Crystal, Space group, System, Theory, Remark, Result, measured
Cu3Be2B3Te8, P2221, -, r2SCAN+rVV10, -, calculated band gap 1.30 eV, -
B4As3P (100) surface, "I-42m, #121", -, DFT-r2SCAN, -, surface energy 1.80 J/m², -
Ga2SnGeTe2 (10-11) surface, "R3m, #160", -, r2SCAN+rVV10, -, surface energy 0.61 J/m², -
NaNbTe2 (0001) surface, "P63/mmc, #194", -, r2SCAN+rVV10, -, surface energy 0.65 J/m², -
(H2S)(As4S4), P-1, no spin, r2SCAN+rVV10, -, density 3.06 g/cm³; cohesive energy 3.09 eV/atom, -
KHf2N3 (0001) surface, "P63/mmc, #194", -, DFT-r2SCAN, may be polar, surface energy 2.10 J/m², -
Co5Ga4Ge, "R-3m, #166", -, DFT-r2SCAN, -, largest atomic moment 0.84 μB; magnetisation 0.00 T; size of the spin polarisation at Fermi level 0.00 %; lead of parallel spins over the best other order -13 meV per magnetic atom, -
pyrochlore Hg2Nb2O7, -, -, DFT-r2SCAN, -, volume 13.1 Å³ per atom, -
silicon diselenide (SiSe2), "I-43m, #217", (111)-oriented surface, DFT-r2SCAN, -, surface energy 0.43 J/m², -
Cu2Mg5Zn10Te16, "I-42m, #121", -, DFT-r2SCAN, -, magnetic moment 0.00 μB per atom, -
β-zirconium molybdate, -, -, DFT-r2SCAN, -, bulk modulus 103 GPa, ZrMo2O8 (ε): bulk modulus = 74 GPa
Pt4Sn, "P4/m, #83", -, DFT-PBEsol, -, mean surface energy of the equilibrium shape 1.57 J/m²; flatness of the equilibrium shape 1; elongation of the equilibrium shape 1.01; sphericity of the equilibrium shape 0.92; formation energy of a 5 nm particle -0.081 eV per atom, -
LiTbSe2 (10-14) surface, "R-3m, #166", -, DFT-r2SCAN, -, surface energy 0.45 J/m², -
ThHf2O6, "Pbcn, #60", -, DFT-HSE06, -, "electronic permittivity 4.13; lowest optical vibration at Γ 62 cm⁻¹; highest vibration at Γ, with the longitudinal shift 772 cm⁻¹", -
CaFe4(AsO4)2(SO4)4, "Fddd, #70", -, r2SCAN+rVV10, -, density 3.68 g/cm³; energy above competing phases 81 meV/atom; cohesive energy 4.71 eV/atom, -
Ni2Al2Ge, "P3m1, #156", -, DFT-r2SCAN, -, shear modulus 92 GPa; Young's modulus 228 GPa, -